Computed values

Ba2CN2Br2 (No. 12)
functional: HSE
computed energy gap: 5.0 eV

Bi2SeO6 (No. 68)
functional: DD-RSH-CAM+SOC
computed energy gap: 3.8 eV